Simulation summary

Compound & Symmetry & Theory & Long-wavelength refractive index & Electronic contribution to the dielectric constant & Refractive index at a wavelength of 589 nm & Long-wavelength birefringence & Birefringence value (Δn) at λ = 589 nm & Abbe number V$_d$ \\
\hline
Tl$_2$GeBr$_2$F$_2$ & I4/mmm & r²SCAN shifted to the HSE06 gap & 2.23 & 4.95 & 2.35 & 0.190 & 0.249 & 13 \\